First-principles data

crystal & system & theory & remark & total ionisation cross section σ_ion for 70 eV electrons [Å²] & total ionisation cross section σ_ion for 100 eV electrons [Å²] & total ionisation cross section σ_ion for 200 eV electrons [Å²] & total ionisation cross section σ_ion for 500 eV electrons [Å²] & total ionisation cross section σ_ion for 1000 eV electrons [Å²] \\
\hline
gaseous SiMe3(iBu) & name: isobutyltrimethylsilane & binary-encounter-Bethe (BEB) theory on Hartree-Fock orbitals with an ωB97M-V threshold & not checked against measurements & 22.6 & 21.9 & 17.1 & 9.92 & 5.98 \\
gaseous LaH(vinyl)2 & name: hydridodivinyllanthanum & binary-encounter-Bethe (BEB) theory on Hartree-Fock orbitals with an ωB97M-V threshold & not checked against measurements; Hartree-Fock's electronic state may differ from DFT's & 16.4 & 15.6 & 12.0 & 6.85 & 4.11 \\